First-principles data

In2AlN3 (Cmc21) (+2.25% biaxial strain in the (100) plane) was studied in PBEsol+D3, where its orientationally averaged effective hole mass (harmonic average) equals 0.218 m₀, its E(ε) − E(0) equals 12.03 meV/atom and its mean in-plane stress σ∥ (positive = tensile) equals 6.246 GPa.
C2HfSi (P63mc) (+0.8% (0001) biaxial strain) was studied in mBJ (remark: doubtful), where its orientationally averaged effective hole mass (harmonic average) equals 1.470 m₀.
Within DFT-PBE, Ba2O6ScTa (P4/mmm) (-3.6% equibiaxial strain in (001), other strain components zero) (remark: doubtful) is found to have an orientationally averaged effective hole mass (harmonic average) of 1.607 m₀.
Within GFN1-xTB (tight binding), Mo4SSe7 (P3m1) (-1.6% (0001) biaxial strain) (remark: doubtful: it relaxed to a cell whose proportions differ from the given one's by over 8%) is found to have an orientationally averaged effective hole mass (harmonic average) of 1.638 m₀, an E(ε) − E(0) of 5.111 meV/atom and a mean in-plane stress σ∥ (positive = tensile) of -2.644 GPa.
Within DFT-PBE, BaPTe3 (P21/c) (remark: doubtful) is found to have an orientationally averaged effective hole mass (harmonic average) of 0.713 m₀.
Within DFT-PBEsol, GeO8Si2Sn (Pmmm) is found to have an orientationally averaged effective hole mass (harmonic average) of 1.350 m₀.
1T-hafnium(IV) selenide (P-3m1) was studied in r2SCAN+rVV10, where its orientationally averaged effective hole mass (harmonic average) equals 0.323 m₀.
boron nitride (Fmm2) (uniaxially strained by -2% along [010]) was studied in rev-vdW-DF2, where its orientationally averaged effective hole mass (harmonic average) equals 0.920 m₀, its E(ε) − E(0) equals 0.528 meV/atom and its uniaxial stress σ (positive in tension) equals -0.780 GPa.
Al2BaO6Zr (P4/mmm) was studied in PW91, where its orientationally averaged effective hole mass (harmonic average) equals 0.805 m₀.
Within DFT (r2SCAN), zinc metavanadate (C2) (+0.8% (001) biaxial strain) (remark: doubtful: this method may have relaxed the cell to another structure than the given one) is found to have an orientationally averaged effective hole mass (harmonic average) of 2.238 m₀.
C2SiTi (P3m1) was studied in DFT-PBE, where its orientationally averaged effective hole mass (harmonic average) equals 1.479 m₀.
Within revPBE+D3(BJ), sodium indate (R-3m) (uniaxially strained by -1% along [11-20]) (remark: doubtful) is found to have an orientationally averaged effective hole mass (harmonic average) of 1.600 m₀.
AgLi5O2S (P4/mmm) (uniaxially strained by +0.75% along [100]) was studied in optB88-vdW (remark: doubtful), where its orientationally averaged effective hole mass (harmonic average) equals 1.208 m₀.
C5Si4Sn (P3m1) (uniaxially strained by -2% along [1-100]) was studied in optB88-vdW, where its orientationally averaged effective hole mass (harmonic average) equals 0.596 m₀.
Ti2PbSnO6 (R-3) was studied in rSCAN (remark: doubtful), where its orientationally averaged effective hole mass (harmonic average) equals 1.917 m₀.
tetragonal zirconium oxide (sheared by +1.12% between the [110] and [001] axes) was studied in DFT-PBEsol (remark: doubtful), where its orientationally averaged effective hole mass (harmonic average) equals 1.545 m₀.
Mg3PbS2Se2 (Cmmm) was studied in AM05, where its orientationally averaged effective hole mass (harmonic average) equals 0.515 m₀, its Voigt–Reuss–Hill shear modulus equals 36.21 GPa, its aggregate Young's modulus Y (VRH) equals 90.72 GPa, its Poisson's ratio νH in the Hill approximation equals 0.253 and its polycrystalline longitudinal sound velocity equals 4.774 km/s.
Within DFT-PBEsol, aluminum orthovanadate (I-4m2) (+1% (100) biaxial strain) (remark: doubtful) is found to have an orientationally averaged effective hole mass (harmonic average) of 1.955 m₀.
LiNaS2 (P63/mmc) (+2.25% equibiaxial strain in (0001), other strain components zero) was studied in DFT-PBE, where its orientationally averaged effective hole mass (harmonic average) equals 0.802 m₀, its E(ε) − E(0) equals 4.054 meV/atom and its mean in-plane stress σ∥ (positive = tensile) equals 1.625 GPa.
Within DFT (r2SCAN), CdSSeZn (Pm) (uniaxial [010] strain of +2%, laterally clamped) is found to have an orientationally averaged effective hole mass (harmonic average) of 0.317 m₀, an E(ε) − E(0) of 2.669 meV/atom and a uniaxial stress σ (positive in tension) of 1.964 GPa.
Hf3O8Zr (Amm2) was studied in SCAN (remark: doubtful), where its orientationally averaged effective hole mass (harmonic average) equals 1.265 m₀.
Within DFT (r2SCAN), C8GeSi7 (R3m) is found to have an orientationally averaged effective hole mass (harmonic average) of 0.594 m₀.
SrCdF4 (P4/mmm) was studied in WC (remark: doubtful), where its orientationally averaged effective hole mass (harmonic average) equals 1.931 m₀.
BiCaScSe2Te2 (P2/m) was studied in revPBE, where its orientationally averaged effective hole mass (harmonic average) equals 0.399 m₀.